Simulation summary

A neutral Ta vacancy in TaNbW2S8 [P-6m2] (48-atom cell) was studied in rVV10, where its density of states within about 0.4 eV of the Fermi level equals 0.343 states/eV per atom.
Within HISS, CuNi5Te8 [I-4m2] is found to have a density of states within about 0.4 eV of the Fermi level of 0.440 states/eV per atom.
Within HSE06 hybrid DFT, nickel at the cobalt position in Heusler NbCo2Al [Fm-3m] (site fraction 1/16) is found to have a density of states within about 0.4 eV of the Fermi level of 0.150 states/eV per atom, a spin polarisation near the Fermi level of 56.67 %, a net spin moment of the cell of 17 μB and a largest spin moment on one atom of 1.509 μB.
Platinum on a lattice site (site 2 of 2) in Au [C2/m] (site fraction 1/27) was studied in BEEF-vdW (remark: doubtful), where its density of states within about 0.4 eV of the Fermi level equals 0.252 states/eV per atom.
Hf5Ga2C3 [C2/m] was studied in r²SCAN+D3(BJ), where its density of states within about 0.4 eV of the Fermi level equals 0.250 states/eV per atom.
Within DFT (PBEsol), rhodium at the titanium position in gamma TiAl (25% Rh doping) is found to have a density of states within about 0.4 eV of the Fermi level of 0.802 states/eV per atom.
Neutral antisite titanium on the chromium sublattice (next to 3 C and 3 N) in Ti4Cr2C3N3 [P3m1] (calculated in a cell of 48 atoms) was studied in r²SCAN+rVV10, where its density of states within about 0.4 eV of the Fermi level equals 0.214 states/eV per atom, its spin polarisation near the Fermi level equals -23.35 %, its net spin moment of the cell equals 16.29 μB and its largest spin moment on one atom equals 2.413 μB.
Cadmium at the gold position (next to 8 Au, 3 In and 1 Pd) in PdAu3In2 [C2/m] (site fraction 1/18) was studied in MS-B86bl, where its density of states within about 0.4 eV of the Fermi level equals 0.312 states/eV per atom.